Computed values

vacuum-separated ZrO2 (001) slab containing 6 cation layers and constructed from the monoclinic structure (space group P21/c), 2×1 cell, bare, doped with 1 Sr for Zr and 1 O vacancy per 54 Å² cell, dopants in the second cation layer / one-shot HSE06 on r2SCAN+rVV10 orbitals and geometries (remark: not checked against measurements) / solution energy (taking up rock-salt SrO and giving off monoclinic ZrO2) 0.181 eV per Sr
t-Hf0.5Zr0.5O2 (101) slab in vacuum (P42/nmc, 6 cation layers), indexed on a 3.6 × 3.6 × 5.2 Å cell, Hf and Zr in alternate planes, with 2 H2O taken up on each face, doped with 1 Sr for Hf and 1 O vacancy per 45 Å² cell, dopants in the second cation layer at the face with the higher vacuum level before doping / r2SCAN+rVV10 (remark: not checked against measurements; includes a lasting rearrangement of the host) / solution energy (taking up rock-salt SrO and giving off monoclinic HfO2) -0.454 eV per Sr